Simulation summary

When BiMoO3 (R3c) is calculated with r²SCAN+U, the V/N is 13.7 Å³ per atom.